Relaxed structures from a DFT study of randomly placed Mg atoms on Al sites in Al3Sc (Pm-3m); 2.9 per 100 lattice sites, or 4% of the Al sites

They can include metastable forms, forms that only their symmetry keeps from distorting, and reference structures, such as a clean host or a free molecule. Many lattices were held, and may come from another functional. Learned potentials proposed many of the starting structures, and made any amorphous part.

A periodic cell (150 Al, 6 Mg and 52 Sc atoms), relaxed in PBEsol with the lattice free:
208
Lattice="-0.0001 8.1772 -12.254 0.0006 12.2648 8.1687 16.3457 0.0006 0.0004" pbc="T T T"
Al 2.045 8.181 -10.212
Al 6.135 8.181 -10.211
Al 10.214 8.179 -10.213
Al 14.295 8.184 -10.214
Al -0.001 10.218 -10.213
Al 4.087 10.217 -10.211
Al 8.172 10.217 -10.21
Al 12.257 10.219 -10.212
Al 2.051 6.145 -8.17
Al 6.134 6.139 -8.171
Al 10.214 6.137 -8.173
Al 14.29 6.145 -8.166
Sc 4.093 8.177 -8.172
Sc 8.176 8.176 -8.171
Sc 12.251 8.178 -8.172
Sc 16.342 8.172 -8.174
Al 2.044 10.211 -8.173
Al 6.134 10.215 -8.169
Al 10.213 10.216 -8.168
Al 14.297 10.214 -8.175
Sc -0.001 12.254 -8.165
Sc 4.097 12.251 -8.169
Sc 8.172 12.254 -8.165
Sc 12.251 12.255 -8.168
Al 2.064 14.288 -8.158
Al 6.134 14.303 -8.163
Al 10.198 14.288 -8.164
Al 14.297 14.304 -8.162
Al 2.057 4.104 -6.121
Al 6.131 4.098 -6.129
Al 10.207 4.099 -6.127
Al 14.294 4.108 -6.121
Al -0.001 6.147 -6.114
Al 4.09 6.136 -6.129
Al 8.172 6.135 -6.13
Al 12.253 6.134 -6.128
Al 2.046 8.176 -6.13
Al 6.135 8.173 -6.13
Al 10.213 8.178 -6.128
Al 14.294 8.172 -6.128
Al 4.093 10.207 -6.135
Al 8.179 10.214 -6.127
Al 12.247 10.213 -6.127
Al 16.34 10.196 -6.147
Al 2.053 12.226 -6.131
Al 14.287 12.245 -6.136
Al 6.139 12.258 -6.132
Al 10.211 12.256 -6.122
Al 4.115 14.306 -6.129
Al 8.171 14.305 -6.126
Al 12.25 14.299 -6.122
Al 16.329 14.298 -6.11
Al 14.284 16.347 -6.146
Al 2.063 16.385 -6.128
Al 6.14 16.361 -6.135
Al 10.206 16.353 -6.12
Sc 0.003 4.089 -4.086
Sc 4.096 4.093 -4.083
Sc 8.167 4.092 -4.086
Sc 12.252 4.09 -4.082
Al 2.048 6.134 -4.084
Al 6.132 6.132 -4.089
Al 10.21 6.13 -4.085
Al 14.3 6.131 -4.083
Sc 0.003 8.175 -4.091
Sc 4.094 8.172 -4.092
Sc 8.173 8.171 -4.092
Sc 12.249 8.166 -4.091
Al 2.052 10.214 -4.079
Al 6.145 10.205 -4.083
Al 10.214 10.219 -4.073
Al 14.28 10.197 -4.081
Sc 4.132 12.225 -4.094
Sc 16.31 12.185 -4.129
Sc 8.168 12.265 -4.092
Sc 12.252 12.265 -4.092
Mg 2.055 14.313 -4.106
Al 6.126 14.313 -4.088
Al 10.212 14.313 -4.084
Al 14.309 14.312 -4.107
Sc 4.134 16.401 -4.091
Sc 8.168 16.36 -4.09
Sc 12.254 16.361 -4.09
Sc 16.307 16.444 -4.132
Al 2.053 18.41 -4.093
Al 6.146 18.418 -4.087
Al 10.214 18.403 -4.086
Al 14.28 18.427 -4.1
Al 0.005 6.114 -2.055
Al 12.253 6.114 -2.053
Al 6.134 8.162 -2.055
Al 6.138 12.271 -2.052
Al 4.107 14.323 -2.051
Al 8.17 14.324 -2.053
Al 12.259 14.33 -2.057
Mg 16.332 14.334 -2.054
Al 2.047 16.401 -2.052
Al 10.213 16.364 -2.051
Al 4.093 2.048 -2.039
Al 8.166 2.048 -2.04
Al 0.006 2.055 -2.035
Al 12.253 2.056 -2.035
Al 2.05 4.088 -2.043
Al 6.131 4.081 -2.041
Al 10.206 4.088 -2.042
Al 14.303 4.081 -2.042
Al 4.092 6.12 -2.049
Al 8.167 6.12 -2.048
Al 2.055 8.144 -2.044
Al 10.205 8.15 -2.044
Al 14.298 8.144 -2.047
Al 4.111 10.21 -2.04
Al 8.156 10.218 -2.046
Al 12.258 10.216 -2.041
Al 16.342 10.213 -2.032
Al 2.054 12.253 -2.047
Al 10.206 12.291 -2.048
Al 14.296 12.265 -2.045
Al 6.139 16.369 -2.042
Al 14.295 16.396 -2.043
Al 4.093 18.411 -2.04
Al 8.177 18.404 -2.045
Al 12.254 18.406 -2.046
Al 16.338 18.407 -2.041
Sc 0.001 0.003 0.002
Sc 4.094 0.005 0.002
Sc 8.173 0.005 0.002
Sc 12.251 0.011 0.001
Al 2.046 2.043 0.003
Al 6.131 2.043 0.002
Al 10.211 2.046 0.003
Al 14.302 2.046 0
Sc 0.006 4.085 0.001
Sc 4.092 4.081 0.002
Sc 8.169 4.082 0.002
Sc 12.253 4.086 0.001
Al 2.062 6.117 0.001
Al 6.131 6.099 0.004
Al 10.196 6.116 0.001
Al 14.303 6.102 0.003
Sc 0.003 8.09 0
Sc 4.136 8.129 0.002
Sc 8.131 8.133 0
Sc 12.252 8.089 0.002
Mg 2.052 10.208 0.005
Al 6.134 10.218 0.002
Mg 10.216 10.22 -0.003
Mg 14.294 10.209 0.034
Sc 0.003 12.306 0.04
Sc 4.14 12.302 0.002
Sc 8.133 12.306 -0.001
Sc 12.25 12.347 -0.002
Al 2.062 14.324 0.008
Al 6.133 14.342 -0.004
Al 10.198 14.326 -0.007
Al 14.303 14.343 0.018
Sc 0.003 16.401 0.036
Sc 4.097 16.366 0
Sc 8.174 16.364 -0.002
Sc 12.246 16.363 -0.001
Al 2.049 4.075 2.048
Al 6.132 4.078 2.047
Al 10.208 4.075 2.047
Al 14.302 4.073 2.047
Al 2.064 8.139 2.046
Al 10.196 8.147 2.042
Al 4.115 10.219 2.047
Al 8.153 10.22 2.045
Al 12.224 10.221 2.048
Al 2.072 12.293 2.044
Al 10.197 12.296 2.038
Al 0.013 14.34 2.042
Al 4.099 14.326 2.047
Al 8.165 14.326 2.047
Al 12.246 14.339 2.048
Al 0.011 6.1 2.055
Al 4.097 6.112 2.053
Al 8.165 6.114 2.052
Al 12.247 6.101 2.052
Al 14.302 8.116 2.06
Al 6.134 8.165 2.06
Al 0.034 10.205 2.057
Al 6.134 12.276 2.057
Al 14.293 12.32 2.057
Sc 0.044 8.129 4.097
Sc 12.208 8.131 4.091
Sc 4.097 8.175 4.088
Sc 8.175 8.173 4.092
Al 2.047 10.226 4.078
Al 6.136 10.224 4.082
Al 10.216 10.224 4.078
Mg 14.297 10.227 4.06
Sc 0.045 12.319 4.086
Sc 4.097 12.274 4.092
Sc 8.174 12.272 4.091
Sc 12.209 12.316 4.092
Al 2.065 14.329 4.088
Al 6.133 14.314 4.089
Al 10.196 14.329 4.086
Al 14.3 14.314 4.09
Al 4.099 10.236 6.121
Al 8.176 10.227 6.128
Al 12.231 10.228 6.121
Al 0.017 10.254 6.102
Al 2.055 12.279 6.13
Al 6.136 12.272 6.127
Al 10.206 12.272 6.133
Al 14.299 12.296 6.118

A periodic cell (150 Al, 6 Mg and 52 Sc atoms), relaxed in PBEsol with the lattice free:
208
Lattice="-12.2588 -8.1653 -4.0981 -8.1719 4.0966 12.2646 -4.0958 12.2488 -8.1693" pbc="T T T"
Al -14.307 4.088 -10.228
Al -12.287 6.14 -10.204
Al -14.303 2.037 -8.202
Sc -16.319 4.087 -8.218
Sc -12.271 4.085 -8.179
Al -14.312 6.128 -8.169
Al -10.223 6.126 -8.151
Al -6.135 10.216 -8.175
Sc -12.302 8.169 -8.135
Sc -8.14 8.162 -8.138
Al -12.249 -2.042 -6.14
Mg -14.305 0.001 -6.139
Al -10.24 0.004 -6.124
Al -16.349 2.043 -6.138
Al -12.249 2.044 -6.133
Al -8.182 2.049 -6.125
Mg -18.394 4.084 -6.142
Al -14.317 4.081 -6.132
Al -10.225 4.087 -6.131
Al -16.339 6.128 -6.131
Al -12.272 6.121 -6.125
Al -8.174 6.117 -6.127
Al -14.323 8.173 -6.118
Al -10.221 8.166 -6.138
Al -6.135 8.169 -6.131
Al -8.181 10.209 -6.132
Al -4.093 10.209 -6.138
Al -6.143 12.258 -6.121
Sc -12.262 -4.084 -4.096
Al -14.307 -2.042 -4.081
Al -10.218 -2.044 -4.093
Sc -16.389 -0.005 -4.059
Sc -12.225 0 -4.051
Sc -8.18 0.004 -4.094
Al -18.398 2.046 -4.078
Al -14.303 2.039 -4.075
Al -6.131 2.044 -4.086
Al -10.214 2.053 -4.087
Sc -12.267 4.091 -4.085
Sc -8.174 4.087 -4.089
Sc -4.09 4.08 -4.086
Al -18.4 6.134 -4.095
Al -14.304 6.138 -4.085
Al -10.219 6.127 -4.091
Al -6.136 6.118 -4.084
Sc -16.352 8.176 -4.089
Sc -12.261 8.168 -4.092
Sc -8.174 8.161 -4.093
Sc -4.128 8.161 -4.121
Al -14.308 10.215 -4.069
Al -10.22 10.197 -4.087
Al -6.143 10.217 -4.104
Sc -8.225 12.259 -4.121
Sc -16.312 4.09 -4.05
Al -12.263 -6.116 -2.058
Al -14.307 -4.082 -2.052
Al -8.184 -2.048 -2.057
Al -14.317 0.001 -2.068
Al -6.115 -0.002 -2.062
Al -12.257 2.054 -2.051
Al -8.165 2.051 -2.054
Al -18.413 4.075 -2.067
Al -10.204 4.092 -2.058
Al -12.258 6.138 -2.051
Al -8.196 10.2 -2.052
Al -10.211 -4.076 -2.048
Al -12.265 -2.052 -2.05
Al -16.356 -2.047 -2.047
Al -10.203 0 -2.031
Al -16.36 2.039 -2.045
Al -4.088 2.043 -2.045
Al -14.295 4.093 -2.028
Al -6.132 4.088 -2.044
Al -2.05 4.09 -2.041
Mg -20.45 6.143 -2.039
Al -16.357 6.148 -2.047
Al -8.174 6.127 -2.044
Al -4.111 6.124 -2.043
Al -18.399 8.196 -2.046
Al -14.304 8.173 -2.045
Al -10.218 8.168 -2.045
Al -6.129 8.17 -2.043
Al -16.352 10.206 -2.043
Al -12.263 10.201 -2.039
Al -10.213 12.251 -2.033
Al -14.302 -6.118 -0.028
Sc -16.35 -4.076 -0.006
Sc -12.257 -4.08 -0.01
Al -14.308 -2.044 -0.009
Al -10.222 -2.031 -0.016
Al -6.119 -2.046 0.008
Sc -16.343 0.001 -0.012
Sc -12.3 0.006 -0.048
Sc -8.131 0.004 -0.043
Sc -4.089 0.007 0.002
Sc -0.007 0.006 0.003
Al -18.393 2.035 -0.002
Al -10.208 2.042 -0.022
Al -2.049 2.046 -0.003
Al -14.31 2.057 -0.018
Al -6.126 2.055 -0.011
Sc -20.435 4.053 0.036
Sc -16.388 4.096 -0.046
Sc -12.221 4.095 -0.037
Sc -8.179 4.091 0
Sc -4.09 4.086 -0.001
Al -22.484 6.138 0.015
Al -18.401 6.148 0.015
Al -14.305 6.134 -0.015
Al -10.21 6.139 -0.003
Al -6.143 6.121 0.005
Sc -20.442 8.223 0.037
Sc -16.345 8.179 0.001
Sc -12.263 8.169 0.002
Sc -8.175 8.17 0.003
Al -18.386 10.227 -0.009
Al -14.298 10.21 0.002
Al -10.236 10.198 0.008
Sc -8.226 12.217 0.008
Sc -12.269 12.256 0
Al -10.233 14.308 -0.004
Al -14.297 -4.074 2.028
Al -16.345 -2.021 2.023
Al -12.282 -2.032 2.037
Al -8.156 -2.032 2.044
Al -18.388 0.01 2.036
Al -14.296 0.017 2.039
Mg -10.217 0.01 2.041
Al -6.146 0.006 2.029
Al -20.434 2.032 2.043
Al -16.361 2.049 2.039
Al -8.157 2.048 2.039
Al -12.263 2.051 2.043
Al -4.092 2.056 2.036
Al -22.485 4.09 2.049
Al -18.368 4.091 2.033
Mg -14.309 4.095 2.045
Al -10.224 4.088 2.043
Al -6.136 4.089 2.043
Al -20.433 6.145 2.026
Al -16.371 6.139 2.043
Al -12.241 6.132 2.045
Al -8.181 6.133 2.045
Al -14.305 8.17 2.046
Al -10.224 8.169 2.048
Al -16.325 10.22 2.045
Al -12.267 10.212 2.048
Mg -18.39 12.262 2.047
Al -14.312 12.263 2.046
Al -18.386 8.191 2.051
Al -6.149 8.166 2.06
Al -8.191 10.211 2.057
Al -10.239 12.24 2.065
Al -12.267 14.304 2.053
Sc -16.351 -4.032 4.04
Sc -20.393 4.096 4.04
Al -18.397 -2.022 4.072
Al -14.301 -2.031 4.075
Sc -20.44 0.007 4.08
Sc -16.341 0.002 4.087
Sc -12.295 0.012 4.127
Sc -8.128 0.007 4.122
Al -18.391 2.039 4.082
Al -10.208 2.047 4.104
Al -14.312 2.061 4.108
Al -6.134 2.065 4.087
Sc -16.391 4.099 4.127
Sc -12.223 4.1 4.127
Sc -8.18 4.098 4.086
Al -14.307 6.134 4.108
Al -10.213 6.14 4.09
Al -6.136 6.133 4.091
Al -18.394 6.154 4.088
Sc -16.346 8.181 4.093
Sc -12.264 8.172 4.092
Sc -8.181 8.174 4.092
Al -14.3 10.211 4.087
Al -10.231 10.209 4.096
Sc -12.273 12.258 4.096
Al -18.394 -4.052 6.124
Al -20.44 -2.027 6.124
Al -16.35 -2.043 6.117
Al -18.406 0.014 6.113
Al -14.312 0.016 6.147
Al -10.198 0.009 6.112
Al -4.106 2.049 6.141
Al -16.357 2.052 6.131
Al -12.256 2.06 6.137
Al -8.165 2.059 6.137
Al -14.308 4.096 6.127
Al -10.203 4.096 6.145
Al -6.138 4.099 6.126
Al -12.26 6.141 6.141
Al -8.178 6.136 6.133
Al -14.305 8.172 6.136
Al -10.221 8.178 6.137
Al -12.267 10.21 6.131
Sc -16.384 0.006 8.133
Sc -12.213 0.01 8.132
Al -18.404 -2.026 8.165
Al -14.303 2.054 8.156
Al -10.205 2.061 8.179
Sc -12.257 4.101 8.171
Sc -8.176 4.102 8.178
Al -10.219 6.138 8.187
Al -10.22 10.22 8.165
Al -12.234 2.056 10.214
Al -10.218 4.095 10.222

A periodic cell (150 Al, 6 Mg and 52 Sc atoms), relaxed in PBEsol with the lattice free:
208
Lattice="-4.0787 12.2555 0.0004 0.0004 -0.0003 -16.3496 -16.3371 -4.0926 0.0004" pbc="T T T"
Al -14.289 -2.058 -16.326
Al -10.222 -2.064 -16.333
Sc -16.343 -0.048 -16.311
Sc -12.254 0.027 -16.311
Al -14.301 2.045 -16.317
Al -10.199 2.045 -16.347
Sc -16.341 4.127 -16.311
Al -18.395 6.125 -16.341
Al -14.275 6.124 -16.34
Al -2.042 6.13 -16.328
Sc -16.336 8.115 -16.314
Al -16.346 -2.071 -14.299
Al -12.248 -2.061 -14.313
Al -14.295 -0.028 -14.29
Al -10.199 -0.032 -14.296
Al -6.12 -0.03 -14.298
Al -2.048 -0.006 -14.306
Al -16.36 2.036 -14.309
Mg -8.161 2.039 -14.309
Al -4.098 2.036 -14.305
Al -12.222 2.05 -14.289
Al -18.394 4.086 -14.302
Al -14.283 4.101 -14.294
Al -10.199 4.114 -14.306
Al -6.116 4.107 -14.297
Al -2.058 4.075 -14.306
Al -16.339 6.129 -14.282
Al -12.24 6.134 -14.31
Al -8.155 6.138 -14.294
Al -4.081 6.129 -14.304
Al -18.387 8.162 -14.296
Al -14.283 8.159 -14.295
Al -10.198 8.171 -14.303
Al -6.116 8.173 -14.303
Al -12.244 10.196 -14.289
Al -8.159 10.206 -14.305
Al -4.091 10.216 -14.304
Al -14.302 -2.046 -12.253
Sc -16.383 -0.047 -12.263
Sc -12.217 -0.049 -12.257
Sc -4.079 -0.007 -12.259
Sc -0.011 0.001 -12.258
Mg -14.296 2.039 -12.262
Al -2.058 2.028 -12.258
Sc -16.379 4.115 -12.263
Sc -12.209 4.124 -12.256
Sc -4.075 4.087 -12.256
Al -18.395 6.134 -12.255
Al -14.292 6.116 -12.252
Al -10.192 6.146 -12.255
Al -6.11 6.134 -12.253
Al -2.039 6.129 -12.26
Sc -16.339 8.161 -12.26
Sc -12.241 8.161 -12.255
Sc -8.151 8.168 -12.259
Sc -4.08 8.171 -12.257
Al -10.191 10.2 -12.251
Al -6.123 10.21 -12.262
Al -10.202 -2.072 -12.242
Sc -8.162 -0.045 -12.223
Al -10.208 2.039 -12.234
Al -6.121 2.04 -12.243
Sc -8.159 4.125 -12.227
Al -16.348 -2.056 -10.212
Al -12.274 -2.059 -10.207
Al -14.306 -0.021 -10.226
Al -10.207 0.01 -10.202
Al -6.109 -0.003 -10.217
Al -2.047 -0.003 -10.215
Al -16.359 2.038 -10.221
Al -12.235 2.045 -10.225
Al -8.157 2.046 -10.23
Al -4.084 2.04 -10.217
Al -18.388 4.079 -10.212
Al -14.297 4.1 -10.223
Al -10.198 4.086 -10.206
Al -6.112 4.09 -10.213
Al -2.047 4.081 -10.211
Al -16.345 6.122 -10.218
Al -12.242 6.123 -10.215
Al -8.151 6.136 -10.203
Al -4.08 6.128 -10.215
Al -14.291 8.142 -10.21
Al -18.388 8.162 -10.22
Al -10.19 8.166 -10.218
Al -6.119 8.171 -10.215
Al -12.222 10.193 -10.201
Al -8.158 10.209 -10.217
Al -4.09 10.213 -10.217
Mg -10.21 -2.051 -8.173
Al -14.297 -2.05 -8.18
Sc -16.341 -0.008 -8.172
Sc -12.294 0.033 -8.174
Sc -8.12 0.037 -8.174
Sc -4.081 -0.005 -8.174
Al -10.207 2.036 -8.18
Al -2.044 2.04 -8.176
Al -14.309 2.054 -8.186
Al -6.104 2.052 -8.174
Sc -16.341 4.083 -8.174
Sc -12.248 4.085 -8.178
Sc -8.155 4.077 -8.172
Sc -4.078 4.086 -8.175
Al -18.395 6.109 -8.178
Al -14.292 6.129 -8.182
Al -10.187 6.113 -8.171
Al -6.117 6.13 -8.175
Al -2.044 6.129 -8.177
Sc -16.377 8.126 -8.172
Sc -12.204 8.125 -8.174
Sc -8.158 8.173 -8.172
Sc -4.086 8.169 -8.176
Al -10.203 10.207 -8.174
Al -6.123 10.212 -8.173
Sc -4.086 12.252 -8.177
Al -16.341 6.113 -6.152
Al -16.343 -2.061 -6.144
Al -12.278 -2.05 -6.131
Al -14.306 0.002 -6.138
Al -10.208 0.019 -6.148
Al -6.108 -0.004 -6.131
Al -2.043 -0.002 -6.134
Al -16.341 2.04 -6.126
Al -8.156 2.047 -6.119
Al -4.08 2.041 -6.132
Al -12.257 2.058 -6.141
Al -18.388 4.076 -6.139
Al -14.29 4.083 -6.139
Al -10.208 4.085 -6.138
Al -6.111 4.09 -6.136
Al -2.046 4.082 -6.138
Al -12.241 6.115 -6.129
Al -8.156 6.135 -6.144
Al -4.078 6.128 -6.133
Al -14.283 8.142 -6.143
Al -18.394 8.156 -6.133
Al -10.194 8.163 -6.128
Al -6.119 8.171 -6.134
Al -12.227 10.196 -6.147
Al -8.157 10.209 -6.131
Al -4.092 10.211 -6.133
Al -14.293 -2.055 -4.111
Al -10.218 -2.056 -4.121
Sc -16.346 -0.044 -4.125
Sc -12.256 0.033 -4.13
Sc -8.159 -0.041 -4.126
Sc -4.075 -0.007 -4.092
Sc -0.011 0.002 -4.088
Al -14.305 2.047 -4.107
Al -10.2 2.046 -4.111
Al -6.118 2.041 -4.105
Al -2.048 2.036 -4.09
Sc -16.341 4.122 -4.123
Sc -12.248 4.08 -4.09
Sc -8.159 4.126 -4.124
Sc -4.077 4.086 -4.093
Al -18.395 6.122 -4.093
Al -14.278 6.12 -4.095
Al -10.209 6.132 -4.092
Al -6.11 6.134 -4.094
Al -2.039 6.13 -4.105
Sc -16.338 8.115 -4.127
Sc -12.242 8.166 -4.092
Sc -8.155 8.166 -4.092
Sc -4.083 8.171 -4.091
Al -10.193 10.2 -4.095
Al -6.121 10.211 -4.086
Al -10.214 -0.007 -2.053
Al -6.118 -0.031 -2.053
Al -10.207 4.106 -2.05
Al -6.116 4.109 -2.053
Al -8.163 6.135 -2.059
Al -10.202 8.17 -2.05
Al -12.253 10.2 -2.061
Mg -12.256 -2.054 -2.048
Al -16.336 -2.044 -2.043
Al -14.296 -0.002 -2.043
Al -2.047 0.001 -2.044
Mg -16.338 2.039 -2.039
Al -12.252 2.031 -2.044
Mg -8.161 2.039 -2.04
Al -4.09 2.038 -2.046
Al -18.379 4.099 -2.043
Al -14.294 4.094 -2.041
Al -2.042 4.063 -2.043
Al -16.335 6.121 -2.045
Al -12.252 6.125 -2.045
Al -4.073 6.129 -2.047
Al -18.378 8.145 -2.046
Al -14.292 8.146 -2.049
Al -6.117 8.172 -2.048
Al -8.158 10.206 -2.046
Al -4.082 10.215 -2.045
Sc -8.158 -0.084 0
Sc -4.08 -0.011 0
Sc -0.008 0.001 -0.002
Al -6.121 2.038 -0.001
Al -2.053 2.034 0.001
Sc -12.248 4.084 -0.002
Sc -4.082 4.086 -0.001
Sc -8.158 4.165 -0.002
Al -10.216 6.142 -0.005
Al -6.106 6.141 -0.001
Sc -12.242 8.176 -0.002
Sc -8.156 8.161 -0.002
Sc -4.085 8.175 0
Al -10.187 10.193 -0.001
Al -6.123 10.212 -0.002
